Simulation summary

With MACE-MPA-0 (machine-learned potential), we obtain for RhNiCsCl6 [P-31m] (+1.5% shear strain between [11-20] and [1-100]) an energy relative to the unstrained cell of 0.266 meV/atom and a shear stress of 0.187 GPa. Calculations on TiNiCu2 [P21/m] (+1% biaxial strain in the (001) plane, other dimensions held) with PET-OMAD-S (machine-learned potential) yield an energy relative to the unstrained cell of 2.655 meV/atom and a mean in-plane stress, positive in tension of 3.410 GPa. Calculations on a sheet of AgF (+2% biaxial strain in its plane) with r²SCAN yield an energy relative to the unstrained cell of 4.258 meV/atom and a mean in-plane stress, positive in tension of 1.569 N/m. With r²SCAN, we obtain for Ag15P4S16Cl3 [I-43d] (+3% biaxial strain in the (110) plane) (remark: doubtful: the cells may differ in a second way, such as a distortion that only some of them made, so their differences needn't come from the stated change) an energy relative to the unstrained cell of 4.448 meV/atom and a mean in-plane stress, positive in tension of 1.444 GPa. With rev-vdW-DF2, we obtain for Bi4Pb4Se5Te5 [Pm] (+2.4% biaxial strain in the (001) plane) an energy relative to the unstrained cell of 6.964 meV/atom and a mean in-plane stress, positive in tension of 1.485 GPa. Calculations on In2K2S3Te [C2] (+1% biaxial strain in the (010) plane) with PET-OMat-S (machine-learned potential) yield an energy relative to the unstrained cell of 0.811 meV/atom and a mean in-plane stress, positive in tension of 0.363 GPa. Calculations on InAu [Pnma] (+3.6% uniaxial strain along [100]) with GGA-PBEsol (remark: doubtful) yield an energy relative to the unstrained cell of 3.392 meV/atom. With CHGNet 0.3.0 (machine-learned potential), we obtain for Mg4Zn3O7 [R3m] (-3% biaxial strain in the (11-20) plane) an energy relative to the unstrained cell of 15.61 meV/atom and a mean in-plane stress, positive in tension of -8.689 GPa. With rev-vdW-DF2, we obtain for hexagonal GeSb4Te7 [P-3m1] (+6.75% shear strain between [11-20] and [1-100]) an energy relative to the unstrained cell of 14.06 meV/atom and a shear stress of 2.085 GPa. Calculations on C4Cl3CoO4Si [R3] (-0.75% uniaxial strain along [11-20]) with r2SCAN+D3(BJ) yield an energy relative to the unstrained cell of 0.019 meV/atom and a uniaxial stress, positive in tension of -0.034 GPa. Calculations on NbTaSrBa3O9 [P3m1] (+1% biaxial strain in the (0001) plane) with r²SCAN yield an energy relative to the unstrained cell of 1.696 meV/atom and a mean in-plane stress, positive in tension of 1.874 GPa. Calculations on BaSrAl4Ge4 [Cmmm] (+3% shear strain between [100] and [001]) with GGA-PBEsol (remark: doubtful) yield an energy relative to the unstrained cell of 1.087 meV/atom. With PET-OMat-S (machine-learned potential), we obtain for SnNb3C [Cmcm] (+3% biaxial strain in the (100) plane) an energy relative to the unstrained cell of 18.35 meV/atom and a mean in-plane stress, positive in tension of 4.788 GPa. Calculations on Ga5In3Sb5As3 [Pmm2] (+1.5% biaxial strain in the (100) plane) with PET-MAD-S 1.6 (machine-learned potential) yield an energy relative to the unstrained cell of 3.993 meV/atom and a mean in-plane stress, positive in tension of 1.488 GPa. Calculations on ScO2 [C2/m] (-2.4% biaxial strain in the (001) plane) with r²SCAN (remark: doubtful: two programs disagree under PBEsol) yield an energy relative to the unstrained cell of 12.94 meV/atom. With PET-OMat-S (machine-learned potential), we obtain for La2YIn3S6 [C2/m] (+0.75% biaxial strain in the (010) plane) an energy relative to the unstrained cell of 0.788 meV/atom and a mean in-plane stress, positive in tension of 0.589 GPa. Calculations on RuMoTa4C2N4 [Cm] (+1% biaxial strain in the (001) plane) with MACE-MPA-0 (machine-learned potential) (remark: doubtful: it relaxed to a cell whose proportions differ from the given one's by over 8%) yield an energy relative to the unstrained cell of 1.480 meV/atom and a mean in-plane stress, positive in tension of 2.043 GPa. Calculations on Al6Ga2N4Sb3As [Cm] (+1.5% uniaxial strain along [010]) with PET-OMAD-S (machine-learned potential) yield an energy relative to the unstrained cell of 1.789 meV/atom and a uniaxial stress, positive in tension of 2.172 GPa. Calculations on AuCl3 [P2_1/c] (+2.25% biaxial strain in the (001) plane, other dimensions held) with PET-MAD-S 1.6+D3(BJ) (machine-learned potential) yield an energy relative to the unstrained cell of 2.197 meV/atom and a mean in-plane stress, positive in tension of 0.554 GPa. Calculations on CoV3 [Pm-3n] (+3% uniaxial strain along [110]) with GGA-PBEsol yield an energy relative to the unstrained cell of 9.215 meV/atom and a uniaxial stress, positive in tension of 8.083 GPa. Calculations on NiAs-type AlP [P63/mmc] (-2.25% biaxial strain in the (11-20) plane) with GFN1-xTB (tight binding) yield an energy relative to the unstrained cell of 7.299 meV/atom and a mean in-plane stress, positive in tension of -2.935 GPa. Calculations on Cu5Ta [P-62m] (+3% uniaxial strain along [0001]) with ADP (force field) (remark: doubtful: it relaxed to a cell whose proportions differ from the given one's by over 8%) yield an energy relative to the unstrained cell of 4.811 meV/atom and a uniaxial stress, positive in tension of 3.621 GPa. With SevenNet-0 (machine-learned potential), we obtain for Hf3SiO [Cmcm] (+4.5% shear strain between [100] and [010]) an energy relative to the unstrained cell of 8.740 meV/atom and a shear stress of 3.910 GPa. Calculations on SnMgP2O8 [C2/m] (+1% biaxial strain in the (010) plane) with MACE-MPA-0 (machine-learned potential) yield an energy relative to the unstrained cell of 0.966 meV/atom and a mean in-plane stress, positive in tension of 1.274 GPa.